Calculated properties

* hexagonal-diamond germanium (0001), slab thickness 6.6 Å, H-passivated: r2SCAN meta-GGA slab thickness between the outermost non-H nuclei 4.036 Å, d_min (non-H atoms only) 2.438 Å
* SnSi3 (space group Cmcm), (001) surface, 8.0 Å film, hydrogen-capped: r2SCAN meta-GGA slab thickness between the outermost non-H nuclei 6.139 Å, d_min (non-H atoms only) 2.342 Å
* rhombohedral SnGe (0001) (space group R-3m, #166), slab thickness 21.5 Å, H-passivated: GGA-PBE slab thickness between the outermost non-H nuclei 18.51 Å, d_min (non-H atoms only) 2.487 Å
* SiGe (space group Pnma), (100) surface, 19.6 Å film, hydrogen-capped: GGA-PBE slab thickness between the outermost non-H nuclei 17.09 Å, d_min (non-H atoms only) 2.374 Å
* diamond cubic Si (space group Fd-3m), (110) surface, 9.7 Å film, hydrogen-capped: GGA-PBE slab thickness between the outermost non-H nuclei 7.697 Å, d_min (non-H atoms only) 2.356 Å
* monoclinic Sn2GeSi (001) (space group C2/m, #12), slab thickness 22.5 Å, H-passivated: GGA-PBE slab thickness between the outermost non-H nuclei 20.54 Å, d_min (non-H atoms only) 2.454 Å
* 4H-carbon (0001), slab thickness 4.1 Å, H-passivated: r2SCAN meta-GGA slab thickness between the outermost non-H nuclei 2.531 Å, d_min (non-H atoms only) 1.530 Å
* trigonal GeSi5 (11-20) (space group P3m1, #156), slab thickness 7.8 Å, H-passivated: GGA-PBEsol slab thickness between the outermost non-H nuclei 5.865 Å, d_min (non-H atoms only) 2.342 Å
* orthorhombic Ge5Si (010) (space group Imm2, #44), slab thickness 12.0 Å, H-passivated: GGA-PBEsol slab thickness between the outermost non-H nuclei 9.882 Å, d_min (non-H atoms only) 2.394 Å
* hexagonal diamond tin (0001) (space group P6_3/mmc, #194), slab thickness 3.9 Å, H-passivated: GGA-PBE slab thickness between the outermost non-H nuclei 0.834 Å, d_min (non-H atoms only) 2.832 Å
* rhombohedral Ge3Si (11-20) (space group R3m, #160), slab thickness 4.0 Å, H-passivated: r2SCAN meta-GGA slab thickness between the outermost non-H nuclei 1.964 Å, d_min (non-H atoms only) 2.378 Å
* beta-silicon carbide (110), slab thickness 7.8 Å, H-passivated: GGA-PBE slab thickness between the outermost non-H nuclei 6.161 Å, d_min (non-H atoms only) 1.875 Å
* Si3CGe2 (space group I-4m2), (100) surface, 3.7 Å film, hydrogen-capped: GGA-PBEsol slab thickness between the outermost non-H nuclei 2.688 Å, d_min (non-H atoms only) 1.982 Å
* zinc-blende SnC (space group F-43m), (110) surface, 7.1 Å film, hydrogen-capped: GGA-PBEsol slab thickness between the outermost non-H nuclei 5.324 Å, d_min (non-H atoms only) 2.156 Å
* orthorhombic SnSi2Ge3 (010) (space group Imm2, #44), slab thickness 18.0 Å, H-passivated: DFT-LDA slab thickness between the outermost non-H nuclei 16.20 Å, d_min (non-H atoms only) 2.362 Å
* orthorhombic SiSn (010) (space group Imm2, #44), slab thickness 8.4 Å, H-passivated: DFT-LDA slab thickness between the outermost non-H nuclei 6.296 Å, d_min (non-H atoms only) 2.409 Å
* Si3Ge2Sn (space group Imm2), (100) surface, 8.1 Å film, hydrogen-capped: GGA-PBE slab thickness between the outermost non-H nuclei 6.255 Å, d_min (non-H atoms only) 2.359 Å
* Si2GeSn (space group R3m), (11-20) surface, 8.2 Å film, hydrogen-capped: GGA-PBEsol slab thickness between the outermost non-H nuclei 6.320 Å, d_min (non-H atoms only) 2.388 Å
* tetragonal Si5C (100) (space group I-4m2, #119), slab thickness 3.6 Å, H-passivated: GGA-PBEsol slab thickness between the outermost non-H nuclei 2.793 Å, d_min (non-H atoms only) 1.899 Å
* monoclinic GeSi3 (100) (space group P2/m, #10), slab thickness 6.4 Å, H-passivated: GGA-PBE slab thickness between the outermost non-H nuclei 3.941 Å, d_min (non-H atoms only) 2.358 Å
* tetragonal Si3GeSn2 (100) (space group I-4m2, #119), slab thickness 4.1 Å, H-passivated: GGA-PBEsol slab thickness between the outermost non-H nuclei 2.263 Å, d_min (non-H atoms only) 2.386 Å
* orthorhombic SnGe2 (010) (space group Imm2, #44), slab thickness 19.3 Å, H-passivated: GGA-PBE slab thickness between the outermost non-H nuclei 17.02 Å, d_min (non-H atoms only) 2.483 Å
* SnSiGe2 (space group I-42d), (110) surface, 8.3 Å film, hydrogen-capped: GGA-PBE slab thickness between the outermost non-H nuclei 6.415 Å, d_min (non-H atoms only) 2.403 Å
* orthorhombic SnGeSi (100) (space group Imm2, #44), slab thickness 6.2 Å, H-passivated: GGA-PBEsol slab thickness between the outermost non-H nuclei 4.316 Å, d_min (non-H atoms only) 2.387 Å
* tetragonal SnSi2 (100) (space group I-4m2, #119), slab thickness 6.1 Å, H-passivated: r2SCAN meta-GGA slab thickness between the outermost non-H nuclei 4.176 Å, d_min (non-H atoms only) 2.342 Å
* trigonal SnGe4Si (11-20) (space group P3m1, #156), slab thickness 6.2 Å, H-passivated: GGA-PBE slab thickness between the outermost non-H nuclei 4.375 Å, d_min (non-H atoms only) 2.409 Å
* monoclinic Ge4Si (001) (space group C2/m, #12), slab thickness 11.0 Å, H-passivated: GGA-PBE slab thickness between the outermost non-H nuclei 10.24 Å, d_min (non-H atoms only) 2.408 Å